Computed values

| crystal | symmetry | theory | computed band-gap energy [eV] |
|---|---|---|---|
| Mg5O(OH)8 | P-3m1 | HSE06 | 5.83 |